Relaxed structures from a DFT study of one Zr atom on free-standing monolayer 1T-PtSe2 with two Se vacancies, one in each face and as close as they can be

They can include metastable forms and reference structures, such as a clean host or a free molecule. Learned potentials proposed many of the starting structures, and made any amorphous part.

A slab (Pt16Se30Zr, net moment 2 μB), relaxed in r2SCAN+rVV10:
47
Lattice="14.737 0 0 -7.3685 12.7626 0 0 0 17" pbc="T T F"
Se 1.079 2.792 6.946
Se 4.863 2.809 7.019
Se 11.983 2.561 7.078
Se 8.257 9.006 7.091
Se -2.786 9.069 7.109
Se 0.909 9.054 7.14
Se 8.359 2.636 7.203
Se -0.893 5.83 7.178
Se 10.225 5.79 7.183
Se 2.79 5.859 7.157
Se 6.499 5.879 7.163
Se 4.637 9.111 7.209
Se 2.808 12.216 7.215
Se -4.785 12.316 7.152
Se -0.941 12.256 7.157
Pt 13.364 0.397 7.586
Pt 2.779 1.663 8.407
Pt 10.112 7.999 8.426
Pt -2.859 11.215 8.415
Pt 6.471 1.613 8.494
Pt 10.172 1.586 8.537
Pt -2.693 4.724 8.523
Pt 0.97 4.817 8.503
Pt 4.66 4.818 8.478
Pt 8.339 4.791 8.488
Pt -0.943 7.996 8.458
Pt 2.768 7.992 8.469
Pt 6.477 8.023 8.508
Pt 0.901 11.171 8.486
Pt 8.09 11.373 8.496
Pt 4.592 11.14 8.635
Zr 0.17 1.624 9.026
Se 4.526 0.575 9.739
Se -4.74 10.189 9.69
Se 2.823 3.739 9.814
Se 6.487 3.748 9.808
Se 10.176 3.71 9.834
Se -2.784 6.924 9.768
Se 0.917 6.946 9.796
Se 8.319 6.932 9.796
Se 4.616 6.951 9.822
Se -0.995 10.132 9.762
Se 2.683 10.067 9.843
Se 8.296 0.516 9.851
Se 12.067 0.539 9.859
Se 6.466 10.156 9.868
Se -0.818 3.884 10.054

A slab (Pt16Se30Zr), relaxed in r2SCAN+rVV10:
47
Lattice="14.737 0 0 -7.3685 12.7626 0 0 0 17" pbc="T T F"
Se -4.413 12.307 6.946
Se 4.863 2.814 7.019
Se 11.928 2.655 7.09
Se -0.907 5.823 7.108
Se 0.927 9.03 7.138
Se 8.21 9.106 7.077
Se 0.906 2.468 7.151
Se 8.34 2.696 7.162
Se 2.776 5.827 7.156
Se 6.462 5.929 7.202
Se 10.127 5.968 7.181
Se -2.766 9.081 7.177
Se 4.615 9.094 7.213
Se 2.841 12.231 7.208
Se -0.9 12.257 7.155
Pt 7.025 11.389 7.582
Pt 2.828 1.581 8.407
Pt 0.914 4.687 8.414
Pt 11.983 4.766 8.424
Pt 13.894 1.329 8.494
Pt 6.502 1.633 8.477
Pt 10.186 1.605 8.507
Pt 4.632 4.805 8.493
Pt 8.318 4.834 8.487
Pt -0.915 7.955 8.457
Pt 2.757 7.965 8.484
Pt 6.46 8.025 8.536
Pt -4.624 8.075 8.522
Pt -2.712 11.201 8.502
Pt 0.937 11.171 8.468
Pt 4.576 11.177 8.633
Zr -5.877 12.102 9.027
Se -0.914 3.571 9.688
Se 2.761 3.639 9.738
Se 8.328 0.529 9.821
Se 4.649 0.582 9.813
Se 10.162 3.746 9.795
Se 6.489 3.751 9.807
Se 0.909 6.842 9.761
Se -2.764 6.897 9.767
Se 4.596 6.934 9.85
Se 8.301 6.966 9.833
Se -0.894 10.091 9.795
Se 2.693 10.061 9.841
Se 12.028 0.53 9.866
Se 6.502 10.19 9.856
Se -4.412 10.118 10.055

A slab (Pt16Se30Zr, net moment 2 μB), relaxed in r2SCAN+rVV10:
47
Lattice="14.737 0 0 -7.3685 12.7626 0 0 0 17" pbc="T T F"
Se 8.34 8.758 6.923
Se -4.571 12.296 7.078
Se 0.916 2.593 7.222
Se 4.717 2.703 7.201
Se -0.892 5.831 7.209
Se 2.813 5.841 7.224
Se 10.162 5.807 7.231
Se -2.731 9.015 7.198
Se 0.962 9.026 7.215
Pt 6.555 12.148 7.246
Se -0.943 12.218 7.232
Se 8.334 2.628 7.253
Se 11.989 2.623 7.256
Se 6.491 5.836 7.252
Se 4.68 9.087 7.254
Se 2.871 12.215 7.283
Zr 8.381 10.835 8.41
Pt 2.755 1.591 8.474
Pt 0.952 4.759 8.519
Pt -4.571 7.947 8.525
Pt -0.886 7.963 8.536
Pt 2.813 7.981 8.545
Pt -2.785 11.143 8.529
Pt 0.942 11.163 8.534
Pt -0.844 1.573 8.591
Pt 6.445 1.571 8.576
Pt 10.206 1.566 8.613
Pt -2.72 4.755 8.556
Pt 4.638 4.778 8.576
Pt 8.326 4.752 8.576
Pt 6.519 7.99 8.553
Pt 4.657 11.152 8.665
Se 4.545 0.512 9.85
Se 2.766 3.653 9.837
Se -0.917 10.103 9.844
Se 8.311 0.506 9.889
Se 12.086 0.521 9.946
Se -0.859 3.704 9.869
Se 6.476 3.697 9.903
Se 10.177 3.704 9.907
Se -2.738 6.907 9.855
Se 0.961 6.9 9.859
Se 4.674 6.938 9.869
Se 8.337 6.892 9.879
Se 2.741 10.082 9.902
Se -4.445 9.978 10.064
Se 6.414 10.063 10.077

A slab (Pt16Se30Zr, net moment 2 μB), relaxed in r2SCAN+rVV10:
47
Lattice="14.737 0 0 -7.3685 12.7626 0 0 0 17" pbc="T T F"
Pt -6.028 10.827 6.807
Se -4.338 12.542 7.006
Se 8.178 8.544 7.075
Se 0.809 2.637 7.418
Se -0.967 5.852 7.442
Se -2.825 9.062 7.38
Se 0.899 9.075 7.429
Se 8.287 2.635 7.524
Se 11.985 2.597 7.547
Se 4.63 2.722 7.472
Se 6.381 5.826 7.52
Se 10.12 5.81 7.493
Se 2.744 5.859 7.473
Se 4.61 9.134 7.465
Se 2.827 12.248 7.548
Se -0.924 12.266 7.452
Pt 2.613 1.597 8.691
Pt -0.968 8.005 8.728
Pt 10.064 7.979 8.701
Pt -2.836 11.224 8.659
Pt 6.389 1.601 8.829
Pt 0.868 4.779 8.75
Pt 8.261 4.771 8.821
Pt 11.965 4.769 8.816
Pt 2.749 8.025 8.76
Pt 6.417 7.977 8.756
Pt 0.901 11.189 8.788
Pt -0.836 1.518 8.855
Pt 10.167 1.586 8.889
Pt 4.548 4.785 8.854
Pt 4.639 11.224 8.871
Zr -6.498 11.826 8.927
Se -1.03 10.135 10.039
Se 4.462 0.536 10.057
Se 2.644 3.64 10.094
Se 8.262 6.934 10.087
Se -2.808 6.969 10.07
Se 0.875 6.951 10.081
Se 4.573 6.979 10.131
Se 2.703 10.094 10.122
Se -4.67 10.176 10.06
Se 6.504 10.154 10.101
Se 8.256 0.533 10.152
Se 12.081 0.524 10.193
Se 6.408 3.722 10.167
Se 10.12 3.736 10.17
Se -0.899 3.762 10.155

A slab (Pt16Se30Zr, net moment 2 μB), relaxed in r2SCAN+rVV10:
47
Lattice="14.737 0 0 -7.3685 12.7626 0 0 0 17" pbc="T T F"
Se 11.797 2.728 7.118
Se 4.832 2.792 7.076
Se 8.259 8.854 7.115
Se 0.861 2.58 7.175
Se -0.938 5.835 7.19
Se 2.768 5.846 7.219
Se -2.786 9.037 7.189
Se 0.928 9.047 7.176
Se -4.704 12.223 7.172
Se -0.923 12.24 7.219
Se 8.31 2.647 7.263
Se 6.445 5.876 7.262
Se 10.14 5.857 7.253
Se 4.649 9.1 7.259
Se 2.834 12.243 7.259
Pt 2.799 1.618 8.412
Pt 0.901 4.754 8.497
Pt -0.926 7.976 8.499
Pt 2.771 7.992 8.527
Pt -2.802 11.17 8.496
Pt 0.936 11.17 8.527
Pt 8.228 11.171 8.547
Pt 13.787 1.544 8.554
Pt 6.46 1.603 8.556
Pt 10.136 1.594 8.597
Pt 4.616 4.796 8.556
Pt 8.294 4.791 8.559
Pt 11.97 4.776 8.552
Pt 6.446 7.985 8.596
Pt 10.118 7.983 8.551
Pt 4.635 11.188 8.633
Se 4.541 0.531 9.833
Zr 0.982 0.566 9.795
Se -0.911 3.696 9.837
Se 2.728 3.67 9.834
Se 0.906 6.901 9.825
Se -4.628 10.132 9.834
Se -0.942 10.1 9.824
Se 8.287 0.501 9.911
Se 12.017 0.525 9.924
Se 6.448 3.725 9.881
Se 10.134 3.728 9.897
Se -2.735 6.933 9.883
Se 4.576 6.93 9.911
Se 8.294 6.917 9.897
Se 2.735 10.09 9.861
Se 6.463 10.15 9.921

A slab (Pt16Se30Zr, net moment 2 μB), relaxed in r2SCAN+rVV10:
47
Lattice="14.737 0 0 -7.3685 12.7626 0 0 0 17" pbc="T T F"
Se -2.768 9.023 6.83
Se 0.944 9.035 6.834
Se 8.251 8.996 6.845
Se -4.73 12.234 6.808
Se -0.904 12.225 6.848
Se 0.848 2.606 6.899
Se 12.023 2.583 6.941
Se 4.65 2.665 6.878
Se -0.909 5.825 6.914
Se 2.78 5.779 6.869
Se 6.478 5.807 6.92
Se 10.161 5.79 6.93
Se 4.708 9.117 6.906
Se 2.891 12.222 6.943
Se 8.383 2.623 6.962
Zr 13.849 0.933 8.072
Pt 2.712 1.534 8.129
Pt 2.805 7.973 8.147
Pt -2.815 11.172 8.112
Pt 8.188 11.239 8.147
Pt 6.451 1.569 8.212
Pt 4.603 4.733 8.241
Pt 0.935 4.781 8.244
Pt -4.613 7.99 8.185
Pt -0.909 7.987 8.179
Pt 0.964 11.158 8.171
Pt 10.189 1.534 8.341
Pt -2.711 4.78 8.299
Pt 8.32 4.753 8.272
Pt 6.484 7.979 8.251
Pt 4.739 11.161 8.309
Se 4.525 0.511 9.452
Se 8.277 0.493 9.548
Se 2.742 3.625 9.536
Se -2.768 6.948 9.508
Se 0.971 6.932 9.48
Se 4.608 6.898 9.527
Se 2.721 10.036 9.529
Se -0.935 10.124 9.476
Se -4.633 10.162 9.454
Se 6.454 3.683 9.571
Se 10.178 3.696 9.62
Se 8.319 6.907 9.559
Se 6.542 10.121 9.583
Se -0.826 4.215 9.925
Se 11.691 0.215 9.993
Pt 13.378 1.931 10.192
